Simulation summary

H2 adsorbed on Mo(321) with an Cl precoverage of 7.2 nm⁻² (in-plane cell area 1.11 nm²) was studied in r²SCAN+rVV10//rev-vdW-DF2 (remark: a rough estimate, and no saddle), where its energy barrier for the molecule to penetrate the adlayer, relative to the gas phase equals 0.19 eV.